Simulation summary

Crystal	Space group	System	Functional	Remark	Result
fluorite-type nickel disilicide	-	Zr dopant on a Ni site, substituted fraction x = 1/8	r2SCAN+rVV10	-	energy of substitution 3.00 eV
Bi1 Ca4 I1 Te2	I4/mmm	neutral I antisite on the Ca site (next to 2 Bi, 2 I and 2 Te), supercell of 32 atoms	DFT (r2SCAN)	doubtful	total spin magnetic moment of the cell 0.410 μ_B; highest spin magnetic moment among all atomic sites 0.105 μ_B
Au3 Ca2 Sr1	P4/mmm	(101)-oriented surface, d_slab = 3.4 Å	hybrid DFT (HSE06)	-	E_vac − E_F 3.05 eV
B2 Nb3	P4/mbm	Ga dopant on a B site, substituted fraction x = 1/12	DFT-PBEsol	-	average DOS within approximately ±0.4 eV of the Fermi level 0.333 states/eV per atom
Fe8Co2Si	C2/m	(100) surface, 13.7 Å film	DFT (r2SCAN)	-	magnetic moment 2.20 μ_B/atom
Hf2TiSnS8	C2/m	sheet, 1 layer	DFT (r2SCAN)	-	IP 6.69 eV
Ba2 Cu1 O3	Immm	(100)-oriented surface, d_slab = 9.4 Å	MACE-MPA-0 (machine-learned potential)	-	γ_surf 1.11 J/m2
CoCuSn6	R-3	(10-10) surface, 7.0 Å film	PET-OMat-S (machine-learned potential)	-	γ_surf 0.25 J/m2
Sc4RuCu2Ga	R-3m	(10-10) surface, 3.9 Å film	DFT-PBEsol	-	E_vac − E_F 3.21 eV
Co4 Nb1 Si4 Ta1 Ti2	Pmm2	-	HISS	-	theoretical electronic band gap 0.00 eV
Ni4 Sb3 Sn1 Sr2	P-4m2	neutral Ni-site vacancy (site 2 of 3), 30-atom supercell, referenced to the pure elements	hybrid DFT (HSE06)	doubtful: it includes the strain energy of another functional's geometry	formation energy 0.54 eV
hexagonal yttrium indium oxide	P6_3cm	W dopant on an Y site (site 2 of 2), substituted fraction x = 1/6	DFT (r2SCAN)	doubtful	total spin magnetic moment of the cell 2.861 μ_B; highest spin magnetic moment among all atomic sites 1.683 μ_B
L12 Fe3Ga	-	W dopant on a Fe site, substituted fraction x = 1/24	DFT-PBEsol	-	average DOS within approximately ±0.4 eV of the Fermi level 0.712 states/eV per atom; spin polarization near the Fermi level -22.35 %; total spin magnetic moment of the cell 49.66 μ_B; highest spin magnetic moment among all atomic sites 2.417 μ_B
Pd4 Rh1 Zn5	P4/mmm	Cd dopant on a Zn site (site 1 of 3), substituted fraction x = 1/20	DFT (r2SCAN)	-	energy of substitution 0.59 eV
Ag1 Al7 Ca2	P4mm	neutral Al-site vacancy (site 4 of 5), 40-atom supercell, referenced to the pure elements	SevenNet-l3i5 (machine-learned potential)	-	formation energy 1.04 eV
Cu1 Nb1 Pt1 Rh1	I-4m2	Pd dopant on a Rh site, substituted fraction x = 1/8	hybrid DFT (HSE06)	-	energy of substitution 0.26 eV